| Formula | Symmetry | System | Theory | Remark | Energy relative to the ferromagnetically initialized configuration [meV per V atom] |
|---|---|---|---|---|---|
| tetragonal VNbO4 | I-4m2, no. 119 | ferromagnetic (110) planes stacked antiferromagnetically | DFT-PBE | doubtful: it includes the strain energy of another functional's geometry | 165.8 |
| spinel Mg2VO4 | - | ferromagnetic (001) planes stacked antiferromagnetically | PBE+U | doubtful: it includes the strain energy of another functional's geometry | 61.26 |
| rutile VO2 | P42/mnm, no. 136 | ferromagnetic (101) planes stacked antiferromagnetically | LDA+U | doubtful: it includes the strain energy of another functional's geometry | -274.4 |
| PbVO3 | P4mm | spins alternating (001) planes | optB86b-vdW | doubtful: it includes the strain energy of another functional's geometry | 15.84 |